First-principles data

diamond-cubic Ge (Fd$\bar{3}$m), substitutional Sr (Sr$_\text{Ge}$), charge state -2, Sr relaxed off-center, resembling an interstitial–vacancy pair by r²SCAN (remark: rough, as an atom is too loosely held to be harmonic) -> on-site force constant of Sr (softest direction) 3.4 eV/Å², on-site force constant of Sr (intermediate direction) 3.4 eV/Å², on-site force constant of Sr (stiffest direction) 11.0 eV/Å²